Calculated properties

One H atom captured by the Si monovacancy in orthorhombic IrSi (iridium monosilicide) [Pnma, #62] (H adjacent to 2 Ir) was studied in r²SCAN (remark: rough, from a coarse k-mesh), where its relaxation volume equals -3.6 Å³.
the reaction Mo(acac)* + O* → Mo* + CH3C(O)2CHC(CH3)O* on Mo(110) (acac: acetylacetonate) was studied in r²SCAN+rVV10//rev-vdW-DF2 (remark: this method puts whole depositions too far uphill), where its reaction energy (each species adsorbed separately) equals 1.12 eV.
Within r²SCAN, a Zn atom (with a share of the trapped electrons; neighbours O at 1.96, 2.01 and 2.06 Å; nearest metal Zn at 2.48 Å; 3.6 Å from the defect) at interstitial H (charge -1; as a hydroxyl; nearest metals Zn at 2.4 Å, Zn at 2.5 Å, In at 2.6 Å, Zn at 2.7 Å and In at 2.9 Å) in amorphous In-Zn oxide (In:Zn = 1:5) (remark: such values missed their lab check; a learned potential made the glass; it may ionize in a larger cell; metals trap two of the electrons, and in HSE06 such forms are almost never as stable as charge +1) is found to have a quadrupole coupling C_Q of ⁶⁷Zn of -10.6 MHz and a field-gradient asymmetry η of 0.22.
Within ωB97M-V//ωB97X-D3(BJ), the gas-phase dissociation ZnEt(vinyl)⁺ → ZnEt + C2H3⁺ (remark: not checked against measurements) is found to have a dissociation energy at 0 K of 3.34 eV.
gaseous TeH(tBu) (name: (tert-butyl)hydridotellurium) was studied in ωB97X-D3(BJ), where its Hirshfeld charge on the Te atom equals 0.01 e, its Hirshfeld charge on the lone H on the central Te equals -0.01 e and its Hirshfeld charge on the tert-butyl ligand equals 0.00 e.
Within CCSD(T)//PBE0-D3(BJ), the gas-phase reaction SiCl4 + NH3 → SiCl3(NH2) + HCl (remark: not checked against measurements; the barrier from the reactants' complex may be much higher) is found to have an activation enthalpy at 298 K (one step, from separated reactants) of 78.4 kJ/mol.
Within LAK on r²SCAN geometries, a Zn atom (bonded to 4 O; 3.78 Å from the defect) at an O vacancy holding two H (charge +2; as one H on metal and a hydroxyl; the missing O was bonded to 2 Ga and 2 Zn; nearest metals Ga at 1.8 Å, Ga at 1.9 Å, Zn at 2.6 Å, Zn at 3.4 Å and Zn at 3.6 Å) in amorphous InGaZnO4 of low density (5.24 g/cm³) (remark: such values missed their lab check; a learned potential made the glass; includes a lasting rearrangement of the glass) is found to have a quadrupole coupling C_Q of ⁶⁷Zn of 20.9 MHz.
Within r²SCAN+rVV10, Cl₂ on clean monoclinic ZrO₂(1̄11) (adsorbed as the whole molecule, 0.75 per square nanometre) (remark: not checked against measurements; at best metastable, as a reacted form is lower in r2SCAN+rVV10) is found to have an adsorption energy (negative if bound) of -0.74 eV.